Computed values

TPSS predicts that NiFe [P-6m2] has a computed band gap of 0.00 eV. PBEsol gives Zr4WC5 [R-3m] (+3% [0001] uniaxial strain, lateral dimensions fixed) a density of states within about 0.2 eV of the Fermi level of 0.231 states/eV per atom, an energy relative to the unstrained cell of 15.51 meV/atom and a uniaxial stress, positive in tension of 13.71 GPa.